Computed values

PBEsol on r2SCAN geometries gives solute Sc atoms in ditantalum nitride (Ta2N) (P-31m) (chemical potentials bounded by the elemental phases or spontaneous vacancy formation, competing compounds not considered) (remark: the same calculation in r2SCAN missed its lab check) an activation energy for Ta-vacancy-mediated diffusion at equilibrium under Ta-rich conditions, referenced to the most stable site of 6.53 eV and an equilibrium activation energy Q for diffusion via Ta vacancies in the N-rich limit, measured from its lowest-energy site of 4.95 eV. RPBE on r2SCAN geometries predicts that solute Rh atoms in tantalum carbide (TaC) (Fm-3m) (chemical potentials bounded by the elemental phases or spontaneous vacancy formation, competing compounds not considered) (remark: the same calculation in r2SCAN missed its lab check) has an activation energy for Ta-vacancy-mediated diffusion at equilibrium under Ta-rich conditions, referenced to the most stable site of 6.59 eV, an equilibrium activation energy Q for diffusion via C vacancies in the Ta-rich limit, measured from its lowest-energy site of 3.50 eV, an equilibrium activation energy Q for diffusion via Ta vacancies in the C-rich limit, measured from its lowest-energy site of 6.17 eV and an activation energy for C-vacancy-mediated diffusion at equilibrium under C-rich conditions, referenced to the most stable site of 4.75 eV. optB86b-vdW on r2SCAN geometries gives solute Zr atoms in tantalum nitride (TaN) (P-62m) (chemical potentials bounded by the elemental phases or spontaneous vacancy formation, competing compounds not considered) (remark: the same calculation in r2SCAN missed its lab check; may not be converged with the cell's size; this route is in doubt) an activation energy for Ta-vacancy-mediated diffusion at equilibrium under Ta-rich conditions, referenced to the most stable site of 6.55 eV and an equilibrium activation energy Q for diffusion via Ta vacancies in the N-rich limit, measured from its lowest-energy site of 3.87 eV. PBEsol on r2SCAN geometries gives solute Sb atoms in tantalum hemicarbide (Ta2C) (P-3m1) (chemical potentials bounded by the elemental phases or spontaneous vacancy formation, competing compounds not considered) (remark: the same calculation in r2SCAN missed its lab check) an activation energy for Ta-vacancy-mediated diffusion at equilibrium under Ta-rich conditions, referenced to the most stable site of 8.80 eV and an equilibrium activation energy Q for diffusion via Ta vacancies in the C-rich limit, measured from its lowest-energy site of 7.80 eV.